When Pu2TcAu (P4/mmm) is calculated with DFT-r2SCAN, the m(Pu) is 4.97 Bohr magnetons, the m(Tc) is -1.29 Bohr magnetons and the m(Au) is 0.07 Bohr magnetons. When the Ni-In-Ga compound Ni2InGa (P4/mmm) is calculated with DFT-r2SCAN, the ρλ product along the least favorable axis is 10.8 ×10⁻¹⁶ Ω m². We ran DFT-r2SCAN on the Y-Mg-Ru-Ag compound Y4MgRu2Ag (R-3m) and found that its dNN(Y–Ag) is 3.01 Å, its dNN(Y–Ru) is 3.02 Å and its dNN(Y–Mg) is 3.07 Å. We ran r2SCAN+rVV10 on barium manganese uranium sulfide (Ba3MnU2S9) (P-3m1) and found that its mean Bader basin volume V_Bader of Ba is 28.4 Å^3, its mean Bader basin volume V_Bader of Mn is 10.2 Å^3, its mean Bader basin volume V_Bader of U is 17.5 Å^3 and its mean Bader basin volume V_Bader of S is 28.8 Å^3. When rubidium magnesium bromide (Rb4MgBr6) (R-3c) is calculated with r2SCAN+rVV10, the shear modulus G is 10.1 GPa, the elastic modulus (E) is 25.2 GPa, the Poisson's ratio σ is 0.25, the D_calc is 3.66 g cm⁻³, the bulk modulus of elasticity is 17.0 GPa and the universal elastic anisotropy (AU) is 0.13. When BaSnP (P4/nmm) is calculated with r2SCAN+rVV10, the reflectance (λ = 450 nm) is 26 %, the reflectance (λ = 550 nm) is 35 %, the reflectance (λ = 633 nm) is 40 % and the reflectance (λ = 650 nm) is 39 %. When the Ca-Rh-Ga compound Ca2RhGa6 (C2/m) is calculated with DFT-r2SCAN, the shear modulus G is 40.4 GPa, the elastic modulus (E) is 103 GPa, the Poisson's ratio σ is 0.28, the D_calc is 5.93 g cm⁻³, the bulk modulus of elasticity is 77.1 GPa and the universal elastic anisotropy (AU) is 0.93. When C20H24N6NiO4 (P-1) is calculated with r2SCAN+rVV10, the effective mass of electrons (13° from the normal to the a–c plane) is 5.3 m₀, the effective electron mass at 16° to the c direction is 20 m₀ and the me* at 18° from the (100) plane normal is 47 m₀. When yttrium zirconium boride (YZr2B6) (P6/mmm) is calculated with DFT-r2SCAN, the ρλ product along the least favorable axis is 18.1 ×10⁻¹⁶ Ω m². When zirconium vanadium oxide (ZrVO4) (I41md) is calculated with r2SCAN+U, the mean Bader basin volume V_Bader of Zr is 10.0 Å^3, the mean Bader basin volume V_Bader of V is 6.9 Å^3 and the mean Bader basin volume V_Bader of O is 12.8 Å^3. We ran r2SCAN+U on rubidium plutonium bromide (Rb2PuBr6) (P21/c) and found that its mean Bader basin volume V_Bader of Rb is 30.4 Å^3, its mean Bader basin volume V_Bader of Pu is 19.0 Å^3 and its mean Bader basin volume V_Bader of Br is 42.6 Å^3. We ran DFT-r2SCAN on the Ni-Rh-Pt compound Ni14RhPt (Amm2) and found that its distance between nearest nickel atoms is 2.45 Å, its dNN(Ni–Pt) is 2.50 Å and its dNN(Ni–Rh) is 2.50 Å. When LiCa2ReN4 (P21/m) is calculated with DFT-r2SCAN, the shear modulus G is 34.6 GPa, the elastic modulus (E) is 92.7 GPa, the Poisson's ratio σ is 0.34, the D_calc is 5.16 g cm⁻³, the bulk modulus of elasticity is 95.0 GPa and the universal elastic anisotropy (AU) is 11. We ran DFT-r2SCAN on barium strontium vanadium oxide (Ba2SrV2O8) (R3m) and found that its energy separation between the two highest valence bands is 0.00 eV. When C11H14ClNO2 (P21) is calculated with r2SCAN+rVV10, the unsigned quadrupole coupling constant (QCC) of Cl is 68.5 MHz and the highest-frequency Cl NQR line is 34.3 MHz. When thallium barium osmium oxide (TlBa2OsO6) (C2/m) is calculated with DFT-HSE06, the largest magnitude of the magnetisation integrated over one Os-centred atomic sphere is 0.43 Bohr magnetons.